Calculated properties

Compound	Space group	Theory	Relative mass loss Δm/m_0 for the first S removal step [%]
LuAcS₃	Cmcm	r2SCAN meta-GGA	5.1